Q: What does HISS give for a Ga vacancy near the Al$_{2}$O$_{3}$/In$_{0.5}$Ga$_{0.5}$As(110) interface (distance 9.1 Å into In$_{0.5}$Ga$_{0.5}$As from interface 2, (110) lower face of In$_{0.5}$Ga$_{0.5}$As meeting Al$_{2}$O$_{3}$, site coordinated by 4 As) (remark: one site in one model; a metastable level in HSE06; the defect moves or rebonds away from this site; the same calculation in HSE06 missed its lab check)?
A: The (+3/+2) charge transition level above the VBM of In$_{0.5}$Ga$_{0.5}$As is 0.28 eV and the (0/-1) charge transition level above the VBM of In$_{0.5}$Ga$_{0.5}$As is 0.68 eV.